Relaxed structures from a DFT study of the Al vacancy at the Al core of the 30° Shockley partial in AlAs (F-43m)

They can include metastable forms and reference structures, such as a clean host or a free molecule. Learned potentials proposed many of the starting structures, and made any amorphous part.

The defect in the dipole's cell (Al287As288, charge -3), relaxed in r2SCAN:
575
Lattice="21.4726 -19.6914 0.9582 20.3661 19.6914 -0.876 0 0 16.0645" pbc="T T T"
As 12.513 9.416 -0.368
Al 14.848 10.232 -0.252
Al 28.782 10.278 -0.322
As 17.216 6.139 -0.198
As 24.196 6.144 -0.163
Al 19.54 6.954 -0.164
Al 26.51 6.967 -0.22
As 19.518 9.415 -0.185
As 26.476 9.426 -0.234
Al 21.841 10.236 -0.18
As 14.873 12.693 -0.234
As 21.85 12.696 -0.152
Al 17.204 13.514 -0.161
Al 24.171 13.523 -0.181
As 21.957 2.862 -0.075
Al 17.273 3.677 -0.127
Al 24.269 3.685 -0.093
As 17.266 15.97 -0.082
As 24.213 15.981 -0.106
Al 19.599 16.804 -0.054
Al 15.09 0.403 0.042
As 12.788 -0.418 0.101
As 26.961 -0.363 0.146
Al 22.096 0.405 0.053
As 24.633 -3.664 0.223
Al 19.91 -2.867 0.171
Al 29.358 0.519 0.214
Al 12.939 -2.866 0.263
Al 26.969 -2.827 0.282
As 29.35 -6.942 0.402
As 31.709 -3.55 0.449
Al 10.696 -6.105 0.461
Al 31.669 -6.035 0.505
As 10.636 -3.646 0.468
As 8.401 -6.969 0.589
Al 6.173 -2.878 0.713
Al 34.098 -2.708 0.775
As 6.353 -0.419 0.851
Al 4.056 0.414 0.936
As 34.039 -0.299 1.043
As 41.25 -0.426 1.058
Al 38.952 0.401 1.102
As 4.249 2.877 1.192
Al 6.608 3.675 1.267
Al 34.453 3.731 1.427
As 6.656 6.145 1.368
As 34.59 6.192 1.48
As 32.269 2.764 1.633
Al 9.004 6.928 1.55
Al 29.964 7.029 1.64
Al 11.345 10.267 1.616
As 11.405 2.794 1.666
As 13.699 6.121 1.716
As 29.939 9.475 1.665
Al 13.731 3.649 1.79
As 27.666 6.162 1.781
Al 16.028 6.946 1.796
Al 23.03 6.956 1.843
As 16.02 9.411 1.769
As 23 9.414 1.825
Al 18.348 10.231 1.82
Al 25.317 10.238 1.784
As 18.366 12.691 1.848
As 25.312 12.692 1.817
As 18.463 2.862 1.899
As 25.422 2.865 1.919
Al 20.778 3.678 1.917
Al 27.725 3.698 1.857
As 20.712 6.137 1.852
Al 20.693 13.516 1.865
As 20.748 15.975 1.943
Al 23.075 16.814 1.924
Al 18.605 0.406 2.037
Al 25.597 0.407 2.042
Al 21.068 -15.991 2.149
As 16.305 -0.415 2.05
As 23.284 -0.416 2.06
Al 11.595 0.351 2.131
As 18.758 -16.822 2.174
As 21.144 -13.526 2.233
Al 23.467 -12.704 2.249
As 21.095 -3.687 2.185
Al 16.42 -2.87 2.19
Al 23.414 -2.871 2.2
Al 16.521 -12.692 2.281
As 16.537 -10.233 2.313
As 23.499 -10.238 2.281
Al 18.847 -9.418 2.274
Al 25.829 -9.42 2.33
As 18.831 -6.96 2.259
As 25.836 -6.952 2.31
Al 14.175 -6.147 2.324
Al 21.146 -6.145 2.251
As 14.121 -3.695 2.263
As 28.169 -3.642 2.317
Al 11.89 -9.413 2.424
As 11.866 -6.961 2.439
Al 28.168 -6.111 2.386
Al 30.503 -2.723 2.437
As 30.535 -0.25 2.414
As 30.496 -10.28 2.475
As 32.835 -6.947 2.528
Al 7.257 -6.169 2.625
Al 9.563 -2.846 2.588
Al 35.175 -6.143 2.715
As 7.271 -3.728 2.704
As 35.225 -3.688 2.774
Al 37.569 -2.874 2.882
As 2.866 -0.411 2.935
Al 7.488 0.402 2.919
Al 0.561 0.412 2.997
Al 35.392 0.385 2.962
As 37.725 -0.417 3.06
As 9.646 -0.525 3.229
As 7.768 2.855 3.29
As 35.661 2.849 3.362
Al 31.14 3.801 3.503
Al 33.419 6.996 3.489
Al 10.153 3.573 3.603
As 10.172 6.069 3.592
As 31.095 6.242 3.635
As 12.51 9.411 3.649
Al 12.501 6.929 3.698
Al 28.783 10.25 3.698
As 14.956 2.844 3.831
As 17.215 6.134 3.818
Al 26.505 6.968 3.791
As 19.517 9.41 3.831
As 26.472 9.422 3.784
Al 14.842 10.237 3.764
Al 21.839 10.231 3.837
As 14.863 12.706 3.779
Al 24.165 13.517 3.839
As 21.95 2.858 3.937
As 28.86 2.869 3.858
Al 17.274 3.674 3.889
Al 24.256 3.679 3.917
As 24.193 6.138 3.851
Al 19.54 6.95 3.853
As 21.846 12.69 3.866
Al 17.197 13.52 3.853
As 17.251 15.981 3.931
As 24.202 15.975 3.917
As 19.801 -0.417 4.05
Al 19.585 16.809 3.958
As 12.898 -0.442 4.138
As 26.633 -0.441 4.113
Al 15.172 0.389 4.075
Al 22.103 0.402 4.051
Al 28.903 0.378 4.08
As 22.218 -16.814 4.151
Al 17.583 -16.003 4.186
Al 24.554 -15.994 4.166
Al 19.975 -12.712 4.246
As 17.607 -3.695 4.196
As 24.581 -3.705 4.233
Al 19.913 -2.874 4.179
As 17.664 -13.535 4.273
As 24.625 -13.529 4.257
Al 26.962 -12.72 4.329
As 20.001 -10.249 4.279
Al 15.367 -9.429 4.327
Al 22.321 -9.431 4.284
As 15.351 -6.975 4.316
As 22.309 -6.972 4.268
Al 17.658 -6.151 4.264
Al 24.634 -6.161 4.302
Al 12.98 -2.892 4.295
Al 26.906 -2.882 4.276
As 26.992 -10.251 4.352
As 13.059 -10.247 4.404
As 29.339 -6.96 4.419
Al 29.328 -9.435 4.46
Al 10.734 -6.208 4.5
Al 31.673 -6.113 4.519
As 10.71 -3.778 4.537
As 31.703 -3.643 4.456
As 8.41 -6.997 4.612
Al 6.154 -2.875 4.738
Al 31.975 0.559 4.731
Al 34.056 -2.849 4.774
As 6.273 -0.411 4.906
As 34.211 -0.392 5.009
Al 3.997 0.419 4.982
As 41.183 -0.415 5.056
Al 38.865 0.41 5.095
As 4.235 2.879 5.22
Al 6.594 3.679 5.291
Al 34.517 3.692 5.371
As 6.65 6.145 5.393
As 32.207 2.901 5.505
As 34.56 6.155 5.478
Al 9 6.923 5.567
Al 11.346 10.253 5.638
As 11.389 2.759 5.677
As 13.691 6.102 5.73
Al 29.955 6.996 5.667
As 29.941 9.442 5.689
Al 13.728 3.625 5.803
Al 27.701 3.698 5.837
As 27.653 6.155 5.798
Al 16.023 6.936 5.81
As 16.015 9.403 5.78
As 22.996 9.406 5.843
Al 18.344 10.225 5.834
Al 25.312 10.224 5.804
As 25.301 12.676 5.835
As 18.474 2.86 5.915
As 25.404 2.861 5.938
Al 20.787 3.676 5.938
As 20.715 6.134 5.869
Al 23.032 6.949 5.86
As 18.36 12.686 5.857
Al 20.685 13.511 5.879
Al 23.054 16.81 5.939
As 20.732 15.971 5.952
As 16.383 -0.429 6.069
As 23.226 -0.429 6.098
As 30.172 -0.408 6.09
Al 11.608 0.314 6.113
Al 18.661 0.406 6.058
Al 25.514 0.405 6.103
As 18.725 -16.821 6.187
Al 21.047 -15.995 6.165
As 21.129 -13.531 6.248
As 21.08 -3.699 6.203
Al 16.456 -2.885 6.208
Al 23.395 -2.884 6.22
Al 16.502 -12.715 6.288
Al 23.456 -12.713 6.265
As 16.52 -10.254 6.327
As 23.485 -10.249 6.297
Al 18.833 -9.433 6.289
As 18.819 -6.974 6.276
As 25.811 -6.976 6.328
Al 14.198 -6.182 6.34
Al 21.134 -6.157 6.268
As 14.168 -3.731 6.278
As 28.105 -3.693 6.324
Al 11.907 -9.489 6.44
Al 25.816 -9.439 6.352
Al 28.142 -6.153 6.405
Al 30.434 -2.838 6.377
As 30.493 -10.286 6.492
As 11.912 -7.058 6.456
As 32.836 -6.962 6.558
Al 7.248 -6.204 6.638
Al 9.566 -3.025 6.601
Al 35.17 -6.139 6.736
As 7.242 -3.762 6.721
As 35.203 -3.669 6.817
Al 37.554 -2.868 6.898
As 2.801 -0.415 6.952
Al 0.515 0.418 6.992
Al 7.35 0.405 6.985
As 37.637 -0.4 7.078
Al 35.303 0.452 7.143
As 9.54 -0.626 7.22
As 7.772 2.839 7.309
As 35.602 2.895 7.407
Al 33.427 6.956 7.52
Al 10.169 3.57 7.622
Al 31.113 3.682 7.594
As 10.172 6.064 7.607
As 31.116 6.148 7.634
Al 12.503 6.925 7.713
As 12.51 9.405 7.668
Al 28.781 10.236 7.712
As 14.97 2.847 7.842
As 17.22 6.135 7.832
Al 26.504 6.953 7.817
As 19.515 9.409 7.846
As 26.471 9.408 7.803
Al 14.843 10.232 7.774
As 14.865 12.699 7.788
As 28.831 2.876 7.857
Al 17.288 3.675 7.903
Al 24.264 3.677 7.948
As 24.192 6.134 7.874
Al 19.544 6.95 7.87
Al 21.838 10.228 7.854
As 21.838 12.686 7.88
Al 17.198 13.515 7.863
Al 24.157 13.51 7.854
As 17.25 15.976 7.934
As 24.181 15.966 7.928
Al 28.997 0.435 8.047
As 21.957 2.856 7.964
Al 19.581 16.808 7.968
As 12.972 -0.465 8.07
As 19.801 -0.421 8.097
As 26.706 -0.424 8.106
Al 15.225 0.395 8.054
Al 22.095 0.399 8.103
As 22.204 -16.812 8.163
Al 17.561 -15.999 8.203
Al 24.541 -15.988 8.187
As 17.616 -3.703 8.227
Al 19.918 -2.878 8.206
As 17.646 -13.533 8.29
As 24.618 -13.526 8.275
Al 19.965 -12.713 8.261
As 19.992 -10.249 8.297
Al 15.366 -9.447 8.35
Al 22.314 -9.433 8.301
As 15.356 -6.991 8.345
As 22.304 -6.972 8.286
Al 17.66 -6.16 8.288
Al 24.629 -6.16 8.32
As 24.577 -3.7 8.251
Al 13.017 -2.922 8.289
Al 26.901 -2.876 8.297
Al 26.96 -12.729 8.356
As 13.062 -10.286 8.437
As 26.991 -10.258 8.374
As 29.336 -6.964 8.437
Al 29.327 -9.44 8.479
Al 10.757 -6.31 8.485
Al 31.666 -6.095 8.531
As 10.783 -3.904 8.495
As 31.679 -3.612 8.45
As 8.409 -7.014 8.623
Al 6.125 -2.883 8.752
Al 34.037 -2.814 8.838
As 6.174 -0.42 8.954
Al 3.922 0.43 8.995
As 41.179 -0.417 9.055
Al 38.879 0.414 9.083
As 34.172 -0.366 9.185
As 4.229 2.881 9.235
Al 6.606 3.648 9.325
As 6.654 6.123 9.415
Al 34.522 3.738 9.475
As 34.576 6.189 9.529
As 32.215 3.002 9.638
Al 9 6.917 9.586
As 11.442 2.8 9.69
As 13.707 6.129 9.746
Al 29.971 6.977 9.667
As 29.948 9.427 9.692
Al 11.343 10.26 9.653
As 9.601 -0.633 9.804
Al 13.762 3.663 9.815
As 27.669 6.139 9.817
Al 16.036 6.951 9.824
As 16.019 9.413 9.795
Al 18.347 10.232 9.849
Al 25.316 10.228 9.819
As 25.308 12.682 9.846
As 18.476 2.862 9.936
Al 27.735 3.681 9.902
As 20.717 6.135 9.888
Al 23.035 6.95 9.883
As 22.999 9.409 9.86
As 18.358 12.692 9.873
Al 20.683 13.514 9.894
Al 11.804 0.368 10.039
As 25.431 2.855 9.964
Al 20.791 3.676 9.961
As 20.724 15.973 9.966
Al 23.044 16.809 9.953
As 16.358 -0.421 10.1
As 23.273 -0.422 10.126
As 30.07 -0.434 10.07
Al 18.648 0.407 10.094
Al 25.579 0.4 10.123
As 18.717 -16.817 10.194
Al 21.039 -15.99 10.175
As 21.088 -3.692 10.231
Al 16.456 -2.878 10.23
Al 23.405 -2.878 10.247
As 21.125 -13.527 10.262
Al 16.516 -12.698 10.321
Al 23.451 -12.709 10.282
As 23.483 -10.246 10.313
Al 18.839 -9.425 10.312
As 18.824 -6.966 10.302
As 25.809 -6.976 10.344
Al 21.139 -6.15 10.291
As 14.168 -3.723 10.303
As 28.096 -3.697 10.342
As 16.527 -10.241 10.356
Al 25.814 -9.438 10.369
Al 14.195 -6.178 10.359
Al 28.138 -6.154 10.422
Al 9.596 -3.023 10.447
Al 30.421 -2.84 10.396
Al 32.215 0.666 10.372
As 30.493 -10.289 10.509
Al 11.911 -9.49 10.469
As 11.91 -7.056 10.49
As 32.835 -6.951 10.569
Al 7.256 -6.188 10.648
As 7.265 -3.742 10.718
Al 35.18 -6.157 10.752
As 35.231 -3.698 10.822
Al 37.584 -2.884 10.918
Al 7.544 0.336 10.919
As 2.764 -0.418 10.968
Al 0.489 0.424 11.011
As 37.804 -0.431 11.103
Al 35.506 0.374 11.178
As 7.829 2.79 11.32
As 35.651 2.854 11.437
Al 10.199 3.572 11.645
As 10.182 6.067 11.621
Al 33.437 7.002 11.569
Al 31.164 3.82 11.713
As 31.109 6.255 11.686
Al 12.507 6.938 11.73
As 12.51 9.418 11.685
Al 28.79 10.243 11.719
As 17.219 6.14 11.848
Al 26.517 6.957 11.834
As 26.478 9.414 11.816
Al 14.847 10.234 11.793
As 14.868 12.696 11.812
As 14.965 2.858 11.861
As 28.905 2.864 11.901
Al 17.283 3.68 11.919
As 24.204 6.133 11.891
Al 19.543 6.955 11.885
As 19.517 9.414 11.861
Al 21.839 10.234 11.868
As 21.843 12.693 11.893
Al 17.201 13.514 11.887
Al 24.162 13.519 11.865
As 24.197 15.975 11.932
As 21.968 2.858 11.984
Al 24.281 3.672 11.972
As 17.259 15.972 11.966
Al 19.59 16.808 11.995
As 12.881 -0.436 12.116
As 19.817 -0.41 12.125
Al 15.158 0.402 12.071
Al 22.132 0.403 12.134
Al 29.042 0.395 12.147
As 22.197 -16.807 12.174
Al 17.583 -15.998 12.231
Al 24.538 -15.984 12.201
Al 19.92 -2.867 12.23
As 26.735 -0.417 12.165
As 17.663 -13.531 12.313
As 24.618 -13.521 12.289
Al 19.976 -12.708 12.283
As 20.002 -10.244 12.316
Al 22.321 -9.426 12.321
As 22.313 -6.965 12.305
Al 24.638 -6.15 12.34
Al 17.661 -6.143 12.311
As 17.612 -3.686 12.253
As 24.592 -3.692 12.274
Al 12.983 -2.893 12.291
Al 26.919 -2.868 12.329
Al 26.963 -12.726 12.369
As 26.996 -10.253 12.387
Al 15.372 -9.42 12.377
As 15.353 -6.965 12.373
As 13.066 -10.241 12.48
Al 29.331 -9.43 12.495
As 29.346 -6.95 12.451
Al 10.736 -6.209 12.484
Al 31.675 -6.072 12.547
As 10.718 -3.776 12.475
As 31.704 -3.583 12.464
As 8.414 -7.002 12.63
Al 6.146 -2.866 12.758
Al 34.095 -2.845 12.846
As 6.229 -0.406 12.884
Al 3.96 0.424 12.964
Al 32.329 0.678 12.977
As 41.223 -0.42 13.107
As 34.473 -0.447 13.235
Al 38.93 0.414 13.152
As 4.242 2.879 13.236
Al 6.625 3.634 13.32
As 6.661 6.117 13.417
Al 34.58 3.736 13.501
As 34.601 6.195 13.548
Al 9.004 6.922 13.597
As 11.436 2.807 13.716
As 32.285 3.022 13.706
Al 29.967 7.027 13.719
As 29.943 9.474 13.724
Al 11.341 10.275 13.67
As 9.457 -0.552 13.77
Al 13.749 3.665 13.836
As 13.707 6.133 13.761
As 27.677 6.151 13.837
Al 16.035 6.953 13.842
As 16.023 9.414 13.813
Al 25.317 10.235 13.831
As 18.466 2.865 13.95
Al 27.763 3.686 13.913
As 20.714 6.138 13.901
Al 23.033 6.955 13.892
As 23 9.413 13.872
Al 18.351 10.233 13.867
As 18.368 12.692 13.893
As 25.309 12.688 13.858
Al 20.693 13.518 13.912
As 25.455 2.862 13.988
Al 20.783 3.679 13.971
As 20.747 15.976 13.986
Al 23.074 16.813 13.968
As 16.3 -0.408 14.118
Al 11.636 0.355 14.089
Al 18.606 0.409 14.1
As 18.735 -16.813 14.224
Al 21.051 -15.987 14.198
As 21.103 -3.68 14.248
Al 16.425 -2.864 14.246
As 23.329 -0.406 14.163
As 30.36 -0.326 14.16
Al 25.661 0.41 14.197
As 21.138 -13.523 14.282
Al 16.532 -12.685 14.34
Al 23.462 -12.702 14.301
As 23.496 -10.237 14.33
Al 18.85 -9.414 14.329
As 18.834 -6.956 14.318
Al 21.15 -6.139 14.308
As 14.125 -3.686 14.323
Al 23.423 -2.864 14.269
As 16.539 -10.228 14.372
Al 25.826 -9.42 14.382
As 25.832 -6.954 14.358
Al 14.176 -6.14 14.379
Al 28.163 -6.119 14.437
As 28.151 -3.654 14.359
Al 30.489 -2.774 14.433
As 30.495 -10.283 14.524
Al 11.893 -9.411 14.493
As 11.869 -6.959 14.513
Al 9.545 -2.854 14.462
As 32.83 -6.933 14.592
Al 7.254 -6.175 14.655
As 7.264 -3.737 14.725
Al 35.18 -6.154 14.776
As 35.232 -3.708 14.862
Al 37.577 -2.877 14.942
Al 7.541 0.373 14.895
As 2.854 -0.414 14.99
Al 0.561 0.417 15.045
As 37.808 -0.427 15.147
Al 35.497 0.373 15.332
As 7.806 2.822 15.345
As 35.669 2.865 15.486
As 10.178 6.078 15.638
Al 33.438 7.02 15.571
Al 10.179 3.586 15.653
As 31.13 6.231 15.693
Al 12.507 6.937 15.746
Al 31.224 3.777 15.816
As 14.952 2.859 15.88
As 28.927 2.923 15.934
As 19.789 -0.412 16.115
As 22.22 -16.81 16.191
Al 24.557 -15.99 16.209
Al 17.587 -15.993 16.26
As 17.677 -13.525 16.33
As 24.629 -13.524 16.304
Al 19.986 -12.701 16.3
As 20.014 -10.237 16.331
Al 22.333 -9.415 16.335
As 22.332 -6.951 16.319
Al 17.657 -6.14 16.32
As 17.601 -3.684 16.257
Al 26.969 -12.721 16.372
As 27 -10.248 16.397
Al 15.372 -9.41 16.385
As 15.347 -6.956 16.376
Al 24.659 -6.129 16.353
As 13.062 -10.219 16.474
Al 29.334 -9.422 16.509
